Computed values

At the r2SCAN level, CoSi3P3(100) in P2_1 (top layer P, then 2 Si, from the bulk band edges) shows a conduction band minimum below the vacuum level of 4.2 eV.

According to r2SCAN+rVV10, In3SiF7 in Cm has a layer height h from lowest to highest nucleus of 3.63 Å, a basal spacing of the crystal of 6.14 Å and a closest atomic contact between neighboring layers of 2.95 Å.

According to r2SCAN with HSE06 band edges, a chlorine atom occupying an oxygen lattice site (Cl_O) in LiNbO3-type MgTiO3 in R3c (under the most favorable growth conditions for the defect) (remark: further charges may be stable) has a defect formation energy at the valence band maximum (q = +1) of -1.61 eV and a defect formation energy at the valence band maximum (q = 0) of 2.66 eV.

According to r2SCAN, V3S4(110) in C2/m (top layer S, then V, S, V, S and V) has a μ_loc (topmost V atoms) of 1.60 Bohr magnetons.

According to r2SCAN with HSE06 band edges, a fluorine atom occupying an oxygen lattice site (F_O) in orthorhombic Sc2Mo3O12 (Wyckoff 8d, x = 0.17, y = 0.36, z = 0.2, optimal growth conditions for forming this defect) (remark: further charges may be stable) has a ΔH_f (E_F = E_VBM + E_g/2) of 0.30 eV.

At the r2SCAN level, a complex of interstitial sodium and a substitutional platinum dopant (Na_i–Pt_Si) in Si shows a (2+/+) double donor level above the valence band of -0.05 eV, a (+/0) donor level above the valence band of 0.36 eV and a (0/-) acceptor level above the valence band of 0.67 eV.

At the HSE06 level, the (10-10) surface of NaBe4SbO7 in P63mc (ending in half a plane of O over NaBeSbO, from the bulk band edges) shows a valence band maximum below the vacuum level of 8.2 eV.

According to r2SCAN+rVV10 with HSE06 band edges, an erbium dopant on an indium site in monoclinic Ba₃In₂P₄ in #15 (at the allowed chemical potentials that minimize its formation energy) has a ΔH_f (E_F = E_VBM + E_g/2) of 0.77 eV.